PBEsol on r2SCAN geometries predicts that vacancy-mediated manganese diffusion in hexagonal tungsten carbide (WC) in P-6m2 (on C's site, paired with a vacancy of C) (remark: not checked against measurements) has a solute-vacancy binding energy (positive if they attract) of 0.33 eV.

ωB97X-D3(BJ) gives gaseous HfCl3(dmp)⁻ (doublet, anion of: trichloro(3-dimethylaminopropyl)hafnium) a Hirshfeld charge on the Hf atom of 0.37 e, a least positive Hirshfeld charge on one Cl atom of -0.35 e, a most positive Hirshfeld charge on one Cl atom of -0.34 e, a Hirshfeld charge on the 3-dimethylaminopropyl ligand of -0.33 e, a Hirshfeld spin population on the Hf atom of 0.77 and a lowest Hirshfeld spin population on one Cl atom of 0.02.